[r²SCAN] MgPdZn2 [No. 139]: states at the Fermi level per eV per atom of its element (Pd 4d) = 0.10, states at the Fermi level per eV per atom of its element (Zn 3d) = 0.004
[r²SCAN] MnRh2 [Pnma]: states at the Fermi level per eV per atom of its element (Mn 3d) = 0.45, states at the Fermi level per eV per atom of its element (Rh 4d) = 1.11
[r²SCAN] Sr3In2Sn4 [C2/m]: states at the Fermi level per eV per atom of its element (Sr 4d) = 0.099, states at the Fermi level per eV per atom of its element (In 5s) = 0.059, states at the Fermi level per eV per atom of its element (In 5p) = 0.067, states at the Fermi level per eV per atom of its element (Sn 5s) = 0.021, states at the Fermi level per eV per atom of its element (Sn 5p) = 0.13
[r²SCAN] VFe4Al3 [No. 123]: states at the Fermi level per eV per atom of its element (V 3d) = 0.18, states at the Fermi level per eV per atom of its element (Fe 3d) = 0.65, states at the Fermi level per eV per atom of its element (Al 3p) = 0.10
[r²SCAN] U2Co3Al9 [No. 63]: states at the Fermi level per eV per atom of its element (U 6d) = 0.24, states at the Fermi level per eV per atom of its element (U 5f) = 1.31, states at the Fermi level per eV per atom of its element (Co 3d) = 0.31, states at the Fermi level per eV per atom of its element (Al 3p) = 0.070
[r²SCAN] Zr2IrAs [No. 11]: states at the Fermi level per eV per atom of its element (Zr 4d) = 0.78, states at the Fermi level per eV per atom of its element (Ir 5d) = 0.30, states at the Fermi level per eV per atom of its element (As 4s) = 0.013, states at the Fermi level per eV per atom of its element (As 4p) = 0.12
[r²SCAN] Pd2Au2Zn7 [No. 12]: states at the Fermi level per eV per atom of its element (Pd 4d) = 0.14, states at the Fermi level per eV per atom of its element (Au 5d) = 0.058, states at the Fermi level per eV per atom of its element (Zn 3d) = 0.005
[r2SCAN+rVV10] Y4PTe3 [No. 139]: states at the Fermi level per eV per atom of its element (Y 4d) = 0.66, states at the Fermi level per eV per atom of its element (P 3p) = 0.061, states at the Fermi level per eV per atom of its element (Te 5s) = 0.006, states at the Fermi level per eV per atom of its element (Te 5p) = 0.059
[r²SCAN] Cu2InSe2S [No. 9]: states at the Fermi level per eV per atom of its element (Cu 3d) = 0.57, states at the Fermi level per eV per atom of its element (In 5s) = 0.014, states at the Fermi level per eV per atom of its element (In 5p) = 0.048, states at the Fermi level per eV per atom of its element (Se 4p) = 0.67, states at the Fermi level per eV per atom of its element (S 3p) = 0.23
[r²SCAN] Hf5CuZn4 [P4/mmm]: states at the Fermi level per eV per atom of its element (Hf 5d) = 0.82, states at the Fermi level per eV per atom of its element (Cu 3d) = 0.32, states at the Fermi level per eV per atom of its element (Zn 3d) = 0.011
[r2SCAN+rVV10] Pd3Te8 [R-3]: states at the Fermi level per eV per atom of its element (Pd 4d) = 0.34, states at the Fermi level per eV per atom of its element (Te 5s) = 0.029, states at the Fermi level per eV per atom of its element (Te 5p) = 0.46
[r2SCAN+rVV10] Y3Te2S2 [C2/m]: states at the Fermi level per eV per atom of its element (Y 4d) = 0.50, states at the Fermi level per eV per atom of its element (Te 5s) = 0.001, states at the Fermi level per eV per atom of its element (Te 5p) = 0.058, states at the Fermi level per eV per atom of its element (S 3p) = 0.040